Computed values

r²SCAN predicts that Ru3Y5 (P6_3/mcm) has a cell volume per atom of 23.2 Å³ per atom.
HSE06 gives SnZr2O5 (C2/c) a cell volume per atom of 13.6 Å³ per atom.
r2SCAN+rVV10 predicts that the (1 1 0) facet of Tl5Te3 (I4/mcm) has a vacuum work function of 4.56 eV.
HSE06 predicts that indium(III) nitride (InN) (R3m) has a theoretical band gap of 0.63 eV. When InN (wurtzite, P63mc) is measured, the band gap is 0.69 eV (0 K).
r²SCAN gives the (010) surface of Mn5Ga2N (Cmmm) an E_surf of 1.05 J m-2.
r²SCAN gives AlNbScLi (F-43m) a density of 4.05 g/cm^3, a decomposition energy ΔEd (compound minus competing phases) of 267 meV per atom, a cohesive energy Ec of 3.91 eV/atom and a DOS(EF) of 0.64 per eV per atom.
r2SCAN+rVV10 predicts that TiSi31C32 (P-43m) has a shear modulus G of 190 GPa and an E of 445 GPa.
r2SCAN+rVV10 gives InSbTe2 (R-3m) a density of 6.52 g/cm^3, a decomposition energy ΔEd (compound minus competing phases) of 89 meV per atom, a cohesive energy Ec of 2.81 eV/atom and a DOS(EF) of 0.05 per eV per atom.
r²SCAN gives the (10-10) surface of La3As5O12 (R3) an E_surf of 0.55 J m-2.
a learned potential, on a structure that the potential relaxed and DFT didn't gives VNbCSe2 (P3m1) a mean atomic volume of the structure optimised with a machine-learned potential and not with DFT of 15.91 Å³ per atom, a formation energy from a machine-learning potential on its own relaxed structure without DFT relaxation of -0.785 eV/atom and a ML-potential decomposition energy (negative if stable, structure relaxed by the potential and not by DFT) of 73 meV per atom.
r²SCAN predicts that Ir2PbO6 (P-31m) has an incompressibility of 95 GPa.
r²SCAN gives thallium magnesium fluoride (TlMgF3) (R-3m) a magnetic moment per atom of 0.00 μB/atom.
r²SCAN gives Al2Ga2Ti (I4/mmm) a density of 4.97 g/cm^3, a decomposition energy ΔEd (compound minus competing phases) of 35 meV per atom, a cohesive energy Ec of 3.83 eV/atom and a DOS(EF) of 0.54 per eV per atom.
r²SCAN predicts that Co2Zr6NaCsP4S4 (R-3m) has an incompressibility of 87 GPa.
a learned potential, on slabs that it relaxed and DFT didn't gives AlF3 (P-1) a ⟨γ⟩_Wulff (MLIP-relaxed slabs, not DFT-relaxed) of 0.76 J m-2, a fractional contribution of the dominant facet family to the Wulff surface area, using MLFF-relaxed rather than DFT-relaxed slabs of 54 %, a flatness of the Wulff construction from slabs optimized with a machine-learned interatomic potential and not with DFT of 2.08, a Wulff shape elongation (MLIP-relaxed slabs, no DFT relaxation) of 1.14 and an equilibrium morphology sphericity (slabs optimised by ML potential, not by DFT) of 0.78.
r²SCAN predicts that Ti3Ru6AlSi2 (Immm) has a density of 8.57 g/cm^3, a decomposition energy ΔEd (compound minus competing phases) of 62 meV per atom, a cohesive energy Ec of 6.27 eV/atom and a DOS(EF) of 0.32 per eV per atom.